Computed values

[AM05] Rb4PtAs2 (rubidium platinum arsenide) in R-3m, (11-20) face, 14.5 Å thick layer (remark: doubtful: it includes the strain energy of another functional's geometry): surface energy γ = 0.29 J m-2